crystal & case & theory & remark & internuclear distance r between the attacked silicon and the leaving carbon [Å] & interatomic distance from the attacked Si center to the O of the reacting molecule [Å] & internuclear distance r from the transferred H to the O of the attacking molecule [Å] & distance between the leaving C and the transferred H [Å] \\
\hline
hydrogenated amorphous silicon carbon nitride (SiCN:H) with 39 at.% H (model composition Si$_{36}$N$_{22}$C$_{28}$H$_{54}$) & reaction Si-CH3 + H2O → Si-OH + CH4 of one molecule with one Si-CH3 bond, at one 1.85 Å bond picked for a low product, with the attacked Si bonded to 2 N and 2 C, and the leaving C to 3 H and 1 Si at angles of 108°, 110° and 114° to the bond, with the molecule beside it, before it reacts & r2SCAN+rVV10 & the glass is a bond-switching model & 1.85 & 5.48 & 0.97 & 4.45 \\